## monoclinic Mg2ZnO3 in P21/m, neutral missing O atom (v(O)) (next to 5 Mg and 1 Zn), 24-atom cell, from the pure elements
optB88-vdW results
remark: doubtful: it includes the strain energy of another functional's geometry
energy of formation: 6.65 eV

## inverse spinel Mg2TiO4 in Imma, neutral missing O atom (v(O)) (next to 3 Mg and 1 Ti), 28-atom cell, from the pure elements
SevenNet-l3i5 (machine-learned potential) results
energy of formation: 6.01 eV

## monoclinic La5YO9 in Cm, neutral missing La atom (v(La)) (site 1 of 5), 45-atom cell, from the pure elements
GGA-PBE results
remark: doubtful: it includes the strain energy of another functional's geometry
energy of formation: 12.13 eV

## orthorhombic ordered Zr0.25Ti1.75N in Amm2, neutral missing N atom (v(N)) (site 1 of 3), 24-atom cell, from the pure elements
PET-MAD-S 1.6 (machine-learned potential) results
energy of formation: 4.82 eV

## tetragonal ordered Sn0.5Ge0.5Se2 in I-4, neutral missing Sn atom (v(Sn)), under +0.8% of biaxial strain in the (001) plane, 30-atom cell, from the pure elements
PBEsol+D3 results
energy of formation: 2.56 eV

## monoclinic HfPtS2Se2 in Pm, neutral Pt on the S site (Pt(S)) (next to 1 Hf and 2 Pt), 24-atom cell, from the pure elements
DFT-LDA results
remark: doubtful: it includes the strain energy of another functional's geometry
energy of formation: 2.07 eV

## cubic Ti4Co7Ge6 in Im-3m, neutral Ti on the Co site (Ti(Co)) (6-fold site), 34-atom cell, from the pure elements
DFT-LDA results
energy of formation: 1.35 eV

## trigonal ordered W0.5Mo0.5STe in P3m1, neutral Mo on the W site (Mo(W)), 24-atom cell, from the pure elements
PET-OMat-S (machine-learned potential) results
remark: doubtful: it includes the strain energy of another functional's geometry
energy of formation: -0.42 eV